DFT results

Q: What does r²SCAN give for a sheet of Ga2TeSe (-0.5% biaxial strain in its plane)?
A: The E_strained − E_unstrained is 0.624 meV atom⁻¹ and the mean in-plane 2D stress (positive = tensile) is -0.451 N/m.

Task: estimate the SevenNet-l3i5 (machine-learned potential) result for WMoO6 [P4/n] (+1.5% biaxial strain in the (001) plane).
Answer: E_strained − E_unstrained 2.846 meV atom⁻¹ and direction-averaged in-plane stress σip (positive for tension) 3.132 GPa

Task: estimate the GFN1-xTB (tight binding) result for anatase (TiO2) (+1% axial strain in the [110] direction).
Answer: E_strained − E_unstrained 0.585 meV atom⁻¹ and uniaxial stress σ (positive in tension) 1.844 GPa

Task: estimate the GGA-PBEsol result for TaN [P-62m] (+3% biaxial strain in the (0001) plane, other dimensions held).
Answer: E_strained − E_unstrained 45.30 meV atom⁻¹ and direction-averaged in-plane stress σip (positive for tension) 20.46 GPa

Task: estimate the LDA result for InN (+1.6% biaxial strain parallel to (0001), zero out-of-plane strain).
Answer: E_strained − E_unstrained 7.310 meV atom⁻¹ and direction-averaged in-plane stress σip (positive for tension) 5.185 GPa

Task: estimate the GGA-PBEsol result for In2GaAlO6 [R3, no. 146] (-3% axial strain in the [11-20] direction).
Answer: E_strained − E_unstrained 7.850 meV atom⁻¹ and uniaxial stress σ (positive in tension) -7.518 GPa

Q: What does PET-OMat-S (machine-learned potential) give for V2WCN2 [Amm2] (+4.5% biaxial strain in the (001) plane)?
A: The E_strained − E_unstrained is 84.56 meV atom⁻¹ and the direction-averaged in-plane stress σip (positive for tension) is 30.34 GPa.

Task: estimate the MACE-MPA-0 (machine-learned potential) result for YGa2 [P6/mmm, no. 191] (+3% axial strain in the [0001] direction).
Answer: E_strained − E_unstrained 3.981 meV atom⁻¹ and uniaxial stress σ (positive in tension) 2.141 GPa

Q: What does rev-vdW-DF2 give for ZnSnO3 [R3m] (-1.2% biaxial strain in the (0001) plane)?
A: The E_strained − E_unstrained is 1.587 meV atom⁻¹ and the direction-averaged in-plane stress σip (positive for tension) is -1.492 GPa.

Task: estimate the PET-OMAD-S (machine-learned potential) result for GeSi2 [I-4m2, no. 119] (+2% strain along [001], no Poisson relaxation).
Answer: E_strained − E_unstrained 3.212 meV atom⁻¹ and uniaxial stress σ (positive in tension) 2.479 GPa

Task: estimate the MACE-MPA-0+D3(BJ) (machine-learned potential) result for Ba2YGaS5 [Cmc21, no. 36] (-1.5% biaxial strain parallel to (010), zero out-of-plane strain).
Answer: E_strained − E_unstrained 4.248 meV atom⁻¹ and direction-averaged in-plane stress σip (positive for tension) -1.796 GPa

Q: What does PET-OMat-S+D3(BJ) (machine-learned potential) give for GaAlO3 [R3c] (+1.5% biaxial strain in the (0001) plane, other dimensions held)?
A: The E_strained − E_unstrained is 7.069 meV atom⁻¹ and the direction-averaged in-plane stress σip (positive for tension) is 7.971 GPa.